DFT results

Compound, Symmetry, System, expt., Method, Remark, Result
NbSnS2Se2, Cm, -, -, PBE+D3(BJ), -, volume per atom 23 Å³ per atom
YSc₃InN₅, "R3m, no. 160", -, -, GGA-PBEsol, -, lattice parameter a 3.255 Å; unit cell dimension c 39.49 Å; ρ_calc 5.618 g/cm³; average nearest-neighbor distance 2.274 Å
Zr₅TiN₆, "C2/m, no. 12", -, -, r²SCAN, doubtful: it includes the strain energy of another functional's geometry, formation energy -2.0 eV atom⁻¹
WSSe, -, two-dimensional structure, -, GGA-PBEsol, doubtful, VBM depth below vacuum 5.1 eV
WCrO₆, "P2₁/m, no. 11", biaxially strained by +1% in the (001) plane, -, rev-vdW-DF2, -, orientationally averaged effective hole mass (harmonic average) 1.785 m0; elastic strain energy 1.315 meV atom⁻¹; direction-averaged in-plane stress σ_ip (positive for tension) 1.797 GPa
CuPt-ordered In₂PAs, -, biaxially strained by -1% in the (0001) plane, -, GGA-PBEsol, -, lattice parameter a 4.180 Å; unit cell dimension c 20.83 Å; ρ_calc 5.304 g/cm³; average nearest-neighbor distance 2.557 Å; shortest In–neighbor distance in the first coordination shell 2.541 Å; longest In bond length in the first coordination shell 2.624 Å
CoNi, "R3̄m, no. 166", -, "CoNi (Fm-3m): saturation moment per atom 1.2 μB (extrapolated to 0 K and infinite field, magnetic induction)", GGA-PBEsol, -, net spin moment 1.1 Bohr magnetons per atom
PtNi₃SiGe₃, "Pm, no. 6", biaxially strained by +0.8% in the (001) plane, -, GGA-PBEsol, -, lattice parameter a 5.403 Å; cell parameter along the b axis 3.503 Å; unit cell dimension c 5.790 Å; ρ_calc 9.351 g/cm³; average nearest-neighbor distance 2.358 Å; shortest Ni–neighbor distance in the first coordination shell 2.316 Å
B2 CoFe, "Pm3̄m, no. 221", -, ordered moment 2.9 μB (for Fe), GGA-PBEsol, -, elastic stiffness c44 151.6 GPa; maximum atom-resolved spin moment 2.725 Bohr magnetons
Mg₄S₂SeTe, "Imma, no. 74", "Imma ordering, 62% unlike pairs", -, GGA-PBEsol, -, volume per atom 20 Å³ per atom
Pb2AlTaO6, P4/mmm, +4.5% shear strain between [001] and [110], -, GGA-PBEsol, doubtful: the differences between the cells may be largely numerical noise or rounding, orientationally averaged effective hole mass (harmonic average) 0.451 m0
ZrPtS₄, -, "two-dimensional structure, uniaxial strain ε_xx = -0.8%, x ∥ shortest lattice vector", -, GGA-PBE, -, VBM depth below vacuum 6.1 eV